DFT results

1. SiO2(101) (α-cristobalite, 4.9 single silanols/nm²), reaction O-Si(NCO)3* + NH3 → O-Si(NCO)2(NH2)* + HNCO (co-reactant's ligand exchange; following O-H* + Si(NCO)4 → O-Si(NCO)3* + HNCO; the grafted Si is bonded to one O of the surface), 1.63 nm² supercell: transition-state theory on HSE06-D3(BJ)//r2SCAN+rVV10 (remark: r2SCAN+rVV10 missed its lab check on barriers; other bonds change too; the reference surface relaxed to a lower form) log_10 r for barrier crossing from the gas phase (r in s⁻¹ per unoccupied site, p = 1 Torr, T = 100 °C) -4.1, log_10 r for barrier crossing from the gas phase (r in s⁻¹ per unoccupied site, p = 1 Torr, T = 200 °C) -2.9, log_10 r for barrier crossing from the gas phase (r in s⁻¹ per unoccupied site, p = 1 Torr, T = 300 °C) -2.1, log_10 r for barrier crossing from the gas phase (r in s⁻¹ per unoccupied site, p = 1 Torr, T = 400 °C) -1.5, log10 of the rate constant (s⁻¹) for reaction from the adsorbed state at 100 °C -0.7, log10 of the rate constant (s⁻¹) for reaction from the adsorbed state at 200 °C 2.3
2. cation–anion codoped Pca2₁ Hf0.5Zr0.5O2 (Al on 6.25% of cation sites, F on 3.12% of anion sites), σ = 0, Hf15Zr15Al2O62F2 SQS (one configuration), homogeneous P reversal through Pbcm, O anions traversing the metal planes: DFT-LDA (remark: not checked against measurements) activation barrier for ferroelectric switching 133.3 meV per formula unit, reaction energy of polarization switching, E_final − E_initial, without dopant rearrangement 2.5 meV per formula unit, spontaneous polarization P_s (half the switched charge along c) 70.5 μC/cm2